First-principles data

Y2AuCuSi2 [#187] / r2SCAN / a: 4.184 Å / c-axis length: 7.809 Å
niobium monoxide [#221], Er_Nb, 1 of 12 replaced / PBEsol / a: 4.218 Å / mean dopant-site bond length (CN = 4): 2.199 Å / relative change in mean atomic volume: 1.970 %
L21 FeCo2Ge, Zr_Fe, 1 of 8 replaced / PBEsol / a: 5.698 Å / mean dopant-site bond length (CN = 8): 2.558 Å / relative change in mean atomic volume: 2.494 %
Au3In4Sn2 [#156], Mg_Sn (site 1 of 2), 1 of 8 replaced / r2SCAN / a: 4.701 Å / c-axis length: 11.29 Å / mean dopant-site bond length (CN = 4): 2.815 Å / relative change in mean atomic volume: -0.958 %